First-principles data

Mo(110) with one threefold-site O atom per two top-layer Mo atoms (2×1 periodicity), Mo atom (bonded to 5 Cl) of intact adsorbed MoCl5, coverage 0.89 × 10¹⁴ cm⁻²; PBEsol ΔSCF on r2SCAN+rVV10 geometries (remark: its lab check passed, but had no case like this; partly dissociated, with a bond stretched by over 18%; at best metastable, as a reacted form is lower; about the mean of a spin-split line; less sure for a transition metal in a compound); Mo 3d5/2 core-level binding energy relative to EF (calibrated against one experimental peak) 228.96 eV; Mo 3d5/2 binding energy shift relative to the substrate peak 1.07 eV